Computed values

Calculations on a free-standing 1.24 nm thick (111) film of Cu [Fm-3m] (6 atomic layers, with 9 F atoms/nm² adsorbed in an ordered layer on the top face, 300 K, current along [10-1], by projection on atomic spheres) with DFT-r2SCAN yield a proportion of the total ballistic conductance G_bal in the fluorine adlayer of 2.1 %, a proportion of the total ballistic conductance G_bal in atomic plane 1, counting from the top of 14.7 %, a proportion of the total ballistic conductance G_bal in atomic plane 2, counting from the top of 16.1 %, a proportion of the total ballistic conductance G_bal in atomic plane 3, counting from the top of 16.7 %, a proportion of the total ballistic conductance G_bal in atomic plane 4, counting from the top of 17.0 % and a proportion of the total ballistic conductance G_bal in atomic plane 5, counting from the top of 16.4 %.
With DFT-r2SCAN, we obtain for a free-standing [001] nanowire (d = 0.74 nm) of nickel monosilicide [No. 62] (20-atom Ni10Si10 repeat unit, axial transport at 300 K, atomic-sphere projection) (remark: partly reconstructed from the ideal cut; very sensitive to the Fermi level) a G_undercoordinated/G_total (ballistic) of 85.0 %.
Calculations on a free-standing 2.99 nm thick (0001) film of Ru [P63/mmc] (14 atomic layers, with 7.9 N atoms/nm² adsorbed in an ordered layer on the top face, 300 K, current along [11-20], by projection on atomic spheres) with DFT-r2SCAN yield a proportion of the total ballistic conductance G_bal in atomic plane 6, counting from the top of 7.2 %, a proportion of the total ballistic conductance G_bal in atomic plane 7, counting from the top of 7.3 %, a proportion of the total ballistic conductance G_bal in atomic plane 8, counting from the top of 7.2 %, a proportion of the total ballistic conductance G_bal in atomic plane 9, counting from the top of 6.9 %, a proportion of the total ballistic conductance G_bal in atomic plane 10, counting from the top of 7.3 % and a proportion of the total ballistic conductance G_bal in atomic plane 11, counting from the top of 7.0 %.
Calculations on a suspended (0001)-oriented film, 0.99 nm in thickness, of tungsten monocarbide [No. 187] (7 atomic layers thick, W-terminated top and bottom, current in the [11-20] direction at 300 K, site-projected within atomic spheres) with DFT-r2SCAN yield a G_layer/G_total (ballistic, layer 1 from the top, W) of 30.8 %, a G_layer/G_total (ballistic, layer 2 from the top, C) of 3.5 %, a G_layer/G_total (ballistic, layer 3 from the top, W) of 14.8 % and a G_layer/G_total (ballistic, layer 4 from the top, C) of 1.6 %.